First-principles data

ordered Ge₀.₅Si₀.₅CrSe₃, point defect Fe_Si in a sheet, 1 of 4 replaced / DFT (PBE) / net spin magnetisation per cell 28 μB / largest on-site spin moment 2.913 μB
In2TeSe (R3m), sheet, 2 layers / PBE+D3 (remark: doubtful) / conduction band minimum below the vacuum level 3.9 eV